Simulation summary

We ran DFT (PBEsol) on BaCd2O3 (Cmmm) (at 2 GPa) and found that its cell volume per atom is 17.0 Å³/atom.
We ran DFT (PBEsol) on Ta$_{6}$CN$_{2}$ (C2/m, No. 12) and found that its calculated band gap is 0.00 eV.
We ran PET-OMAD-S (machine-learned potential) on GeO$_{2}$ (C2/c, No. 15) (+0.5% biaxial strain in the (001) plane) and found that its strain energy is 0.168 meV atom⁻¹ and its avg. in-plane stress (+ = tension) is 0.330 GPa.
When In2GaAsSb2 (Imm2) (+1.2% biaxial strain in the (010) plane) is calculated with r2SCAN meta-GGA, the longest center-to-vertex distance in the In coordination polyhedron is 2.843 Å and the ε$_{zz}$ (z normal to the (010) plane) is -0.692 %.
When GeZr$_{2}$O$_{6}$ (Immm, No. 71) (on the lattice of HfZr2O6) is calculated with DFT-LDA, the average nearest-neighbour interatomic distance is 2.131 Å and the average nearest-neighbor distance at the 8-coordinate Ge site is 2.121 Å.
When marcasite FeS2 (Pnnm) (+2% biaxial strain in the (001) plane, other dimensions held) is calculated with PET-OMAD-S (machine-learned potential), the lowest optical-branch frequency at the BZ center (negative for an imaginary mode) is 195.8 cm-1.
When CuRuRhNi (F-43m) is calculated with DFT (PBEsol), the formation energy is 0.31 eV/atom.
We ran DFT-LDA on CuCr$_{2}$O$_{4}$ (Fd-3m, No. 227) (remark: doubtful) and found that its N(E) within ~0.4 eV of E$_{F}$ is 0.525 states/eV per atom and its spin polarisation of the electronic states near the Fermi level is 95.97 %.